DFT results

Q: What does r2SCAN+U+V give for alpha-iron oxyhydroxide?
A: The average U value from linear response theory with r²SCAN is 5.22 eV and the mean linear-response V (metal–ligand, r2SCAN) is 0.91 eV.

Q: What does r2SCAN give for the iron cobalt silicide Fe7Co4Si5 in I-42m?
A: The density is 7.48 g cm⁻³, the energy above the convex hull of competing phases is 30 meV atom⁻¹, the cohesive energy per atom is 4.99 eV/atom and the DOS at EF is 0.33 per eV per atom.

Q: What does r2SCAN+rVV10 give for beta-copper(I) tetraiodomercurate(II)?
A: The density is 6.18 g cm⁻³, the energy above the convex hull of competing phases is -3 meV atom⁻¹ and the cohesive energy per atom is 2.36 eV/atom.
Experimentally, it has a density of 6.009 g/cm³.

Q: What does r2SCAN give for the calcium lanthanum selenide CaLa2Se4 in I-42d (no spin)?
A: The calculated direct gap Eg^dir is 2.24 eV.

Q: What does optB86b-vdW give for AlSbO3 in R-3?
A: The formation energy is -2.31 eV/atom.

Q: What does r2SCAN+rVV10 give for GdBrF in R3m?
A: The volume per atom is 21.6 Å³ per atom.

Task: estimate the PBEsol+DMFT at 600 K with no U on the anions, paramagnetic result for CaCo2SbO6 in R3 (double counting: following, kelvin: 600).
Answer: largest PM-state long-lived site magnetic moment along one axis calculated with DMFT 4.8 μ_B and maximum DMFT instantaneous local moment √⟨m_z²⟩ 4.83 μ_B

Q: What does PBE give for the yttrium germanide Y3Ge4 in Cmcm (no spin)?
A: The volume per atom is 22.4 Å³ per atom.